Q: What does r2SCAN+SOC give for Sc₃FeRu₂Si₃ (Amm2, no. 38)?
A: The magnetization M is 0.05 μ_B/atom.

Task: estimate the WC result for the SrY₄In₅ (110) surface (P4/mmm, no. 123) (5.3 Å thick layer) (remark: doubtful).
Answer: density of electronic states g(E) within roughly 0.2 eV on either side of the Fermi level 0.881 states/eV per atom

Q: What does DFT-HSE06 give for the HfNbAu (100) surface (P4/nmm, no. 129) (5.1 Å thick layer)?
A: The vacuum work function is 3.72 eV.

Q: What does DFT-PBEsol give for BaIr₂Sn₂ (Fddd, no. 70)?
A: The computed Eg is 0.00 eV.

Q: What does PET-OMat-S (machine-learned potential) give for a neutral hafnium vacancy (V_Hf) in Ba₂SrHf₂O₇ (I4/mmm, no. 139) (relative to the pure elements, supercell of 24 atoms)?
A: The E_form is 16.14 eV.

Q: What does DFT-PBEsol give for MgZn₃La₄Sn₄ (C2/m, no. 12) (remark: doubtful: it relaxed to a cell whose proportions differ from the given one's by over 8%)?
A: The polycrystalline longitudinal sound velocity is 3.956 km s⁻¹, the polycrystalline transverse sound velocity is 2.248 km s⁻¹ and the ΘD (elastic) is 251.3 K.

Q: What does DFT-r2SCAN give for the ZrRhCuIn (110) surface (F-43m, no. 216) (9.1 Å thick layer)?
A: The average nearest-neighbour interatomic distance is 2.687 Å, the slab thickness d between the centres of the outermost atoms is 7.079 Å and the minimum interatomic distance is 2.613 Å.

Q: What does SevenNet-l3i5 (machine-learned potential) give for the neutral hydrogen self-interstitial (Hᵢ) in CaH₁₂O₆Cl₂ (P321, no. 150) (relative to the pure elements, supercell of 42 atoms) (remark: doubtful: the cell's symmetry or starting geometry may have kept it from a lower structure)?
A: The E_form is 0.83 eV.

Task: estimate the DFT-r2SCAN result for LaYFe₂CSi₂ (Cm, no. 8).
Answer: bulk modulus B 106 GPa

Task: estimate the r2SCAN+SOC result for the yttrium tantalate (100) surface (Pmn2₁, no. 31) (10.6 Å thick layer) (remark: doubtful: the cells may differ in a second way, such as a distortion that only some of them made, so their differences needn't come from the stated change).
Answer: surface energy 0.81 J/m²

Task: estimate the DFT-PBEsol result for gadolinium at the molybdenum position (Gd_Mo) in molybdenum diphosphide (Cmc2₁, no. 36) (1 out of 12).
Answer: substitution energy E_sub 1.33 eV

Q: What does optB88-vdW give for Pb₄S₂SeTe (Pm, no. 6)?
A: The computed largest energy gap near the Fermi level is 0.477 eV and the computed E_LUMO − E_HOMO is 0.477 eV.